Simulation summary

Crystal  System  Method  Remark  log10 θ_mol,eq (fractional, non-reactive) at 250 °C
product state of Mo(cht)(CO)3 → Mo(cht)(CO)2* + CO on amorphous HfO2 with 6.7 OH per nm²  H2 adsorbed, 1.19 nm² cell, gas at 10 Pa  transition-state theory on HSE06-D3(BJ)//r2SCAN+rVV10  not checked against measurements; one patch of a glass that a learned potential made; the precursor's own reaction is doubtful; the reference surface relaxed to a lower form  -7.8